First-principles data

| Crystal | Symmetry | Case | Method | Result |
|---|---|---|---|---|
| SrMgSn | Pnma | (010) facet, 9.7 Å slab | mBEEF | electron affinity 2.97 eV |
| WMn2Ga | Fm-3m | (110) surface, 6.2 Å film | r²SCAN | net magnetic moment 1.46 μB/atom |